optB86b-vdW run on antiperovskite CuCo3N finished: frequency of the lowest Γ-point optical mode (negative values denote imaginary frequencies) = 141.3 cm-1
PET-MAD-S 1.6 (machine-learned potential) run on orthorhombic Pt2Mo (Immm, orthorhombic) finished: frequency of the lowest Γ-point optical mode (negative values denote imaginary frequencies) = 106.6 cm-1